DFT results

Calculations on a defect pair of a missing O atom and a missing In atom in bixbyite In2O3 (charge 0, spin 1/2, on the In site with 6 O at a mean 2.19 Å, about C1 symmetry, nucleus: In with 6 O at 2.13 to 2.25 Å, 2.25 Å from the atom with the most spin) with PBEsol on HSE06 geometries (remark: this charge is never the stable one; the isotropic part lacks core polarization) yield an isotropic part of the ¹¹⁵In hyperfine interaction of -80.4 MHz and a ¹¹⁵In anisotropic HF coupling A_aniso (A∥ = A_iso + 2A_aniso) of -2.24 MHz.
With DD-PBE0 on HSE06 geometries, we obtain for Au incorporated on the Ga sublattice in ZnGaInO4 in P2/m (Ga and Zn ordered in rows, charge +1, spin 1/2, about Cs symmetry, nucleus: In with 6 O at 2.13 to 2.23 Å, 4.85 Å from the atom with the most spin, mean of 2 alike) (remark: the isotropic part lacks core polarization) an isotropic part of the ¹¹⁵In hyperfine interaction of -4.47 MHz and a ¹¹⁵In anisotropic HF coupling A_aniso (A∥ = A_iso + 2A_aniso) of 0.28 MHz.